Compound & Symmetry & Functional & ρ × λ (worst axis) [×10⁻¹⁶ Ω m²] \\
\hline
Al6 Co1 Ga2 & Immm & r2SCAN & 23.2 \\